- rhombohedral germanium telluride (11-20)/tetragonal lead chlorofluoride (001) stack: r2SCAN+rVV10 W_sep 0.23 J m-2, minimum distance across the interface d_min 3.57 Å, dipole-induced potential shift at the interface -0.03 eV
- 4H SiC(11-20) on Pnma YScO3(110): r2SCAN+rVV10 W_sep 2.95 J m-2, minimum distance across the interface d_min 1.69 Å, dipole-induced potential shift at the interface 3.46 eV
- hexagonal chromium aluminum carbide (0001)/hexagonal cadmium sulfide (0001)A stack: r2SCAN+rVV10 (remark: this method failed a lab check: work of separation) W_sep 2.54 J m-2
- orthorhombic platinum silicide (100)/cubic cadmium selenide (110) stack: r2SCAN+rVV10 (remark: this method failed a lab check: work of separation) W_sep 1.44 J m-2